At the PBE level, monoclinic O8SiTi3 (No. 10) (-3.6% biaxial strain in the (001) plane, other dimensions held) (remark: doubtful) shows a me* of 1.06 m0.

At the r²SCAN level, La4LuSc3O12 (P-1) (+4.5% shear strain between [010] and [100]) shows a me* of 1.47 m0.

According to PBE, hexagonal BaHfS3 (barium hafnium sulfide) (No. 194) (remark: doubtful: the gap is so narrow that the bands may be inverted) has a me* of 0.17 m0.

At the PBE level, tetragonal KMgSb (No. 129) (-1.5% biaxial strain in the (110) plane) shows a me* of 0.28 m0.

At the PBEsol level, cubic BiHfNaO6Ti (No. 216) (remark: doubtful) shows a me* of 0.28 m0.

According to PBEsol, Li2MgZnH6 (Fm-3m) has a me* of 0.30 m0.

At the LDA level, tetragonal HfSiO4 (hafnium(IV) silicate) (No. 113) (at 2.5 GPa) shows a me* of 1.45 m0.

According to rev-vdW-DF2, rhombohedral GeSbScTe4 (No. 160) (remark: doubtful: the gap is so narrow that the bands may be inverted) has a me* of 0.11 m0.

At the PBE+D3(BJ) level, hexagonal ordered Hg0.5Zn0.5S (No. 186) (+2.25% uniaxial strain along [1-100]) shows a me* of 0.08 m0.

According to PBE, rhombohedral Bi2CaO6Sn (No. 148) has a me* of 0.59 m0.

According to PBE, Ba2BiNbO6 (Pmm2) has a me* of 1.53 m0.

At the PBE level, monoclinic HfO6SiSn (No. 3) (on the lattice of SnGeSiO6) shows a me* of 0.72 m0.

At the PBE level, trigonal ordered In0.5Ga0.25Al0.25N (No. 156) (+1% biaxial strain in the (0001) plane) shows a me* of 0.10 m0.

According to PBE, Li2SnMoO6 (R3) has a me* of 0.86 m0.

At the TPSS level, monoclinic ordered Ge0.125Si0.875C (No. 6) (on the lattice of SnSi7C8) shows a me* of 0.31 m0.

According to PBEsol, rhombohedral Be3S2Se2Zn (No. 160) has a me* of 0.37 m0.